DFT results

trigonal ordered Mg₀.₅Hg₀.₅Te (space group P3m1) was studied in DFT-PBEsol, where its elastic tensor component C33 equals 63.81 GPa, its elastic tensor component C44 equals 9.80 GPa, its Poisson's ratio (Voigt–Reuss–Hill average) equals 0.358, its longitudinal wave speed cL in a polycrystal equals 3.060 km s⁻¹, its transverse elastic wave velocity in the polycrystal equals 1.438 km s⁻¹ and its elastic-constant Debye temperature TD equals 148.8 K.
ScH2F (space group P4/mmm) (on the lattice of InH2F) was studied in PW91, where its elastic tensor component C33 equals 137.0 GPa, its elastic tensor component C44 equals 16.18 GPa, its Poisson's ratio (Voigt–Reuss–Hill average) equals 0.288, its longitudinal wave speed cL in a polycrystal equals 6.625 km s⁻¹, its transverse elastic wave velocity in the polycrystal equals 3.612 km s⁻¹ and its elastic-constant Debye temperature TD equals 477.9 K.